Simulation summary

Task: estimate the DFT-HSE06 result for the (11-20) surface of CsNiBr3 in P63/mmc (11.1 Å film).
Answer: surface energy 0.1 J/m2

Q: What does DFT-HSE06 give for the (11-20) surface of Zn5S2SeTe2 in R3m (8.1 Å film)?
A: The surface energy is 0.2 J/m2.

Q: What does DFT-PBEsol give for tetragonal Ni-Au compound NiAu in P4/nmm?
A: The density of states within about 0.2 eV of the Fermi level is 1.070 states/eV per atom, the mean Fermi velocity is 2.671 10⁵ m/s, the spin polarisation near the Fermi level is -59.47 %, the magnetocrystalline anisotropy per volume (positive for an easy axis) is 1.396 MJ/m³ and the orbital moment of the most magnetic element is 0.049 μB.

Q: What does rev-vdW-DF2 give for a two-dimensional (2D) nanosheet of trigonal AlSCl in P3m1 (thickness of 2 layers) (remark: doubtful)?
A: The electron affinity is 5.8 eV.

Task: estimate the DFT (LDA) result for the (001) surface of Ru4Ni in Immm (13.1 Å film).
Answer: work function 4.8 eV

Q: What does DFT-PBEsol give for the (110) facet of tetragonal Ti-Mo-Ir compound Ti4MoIr5 in P4/mmm (thickness t = 8.1 Å)?
A: The density of states within about 0.2 eV of the Fermi level is 0.952 states/eV per atom.

Task: estimate the DFT-PBEsol result for orthorhombic gallium aluminum nitride (GaAlN2) in Pna21.
Answer: volume 11 Å³/atom

Task: estimate the TM result for a V_Ti^0 center (site 2 of 2) in orthorhombic Ti3GeO8 in Cmmm (simulation box of 24 atoms).
Answer: net spin moment of the cell 3.961 μB and largest spin moment on one atom 0.701 μB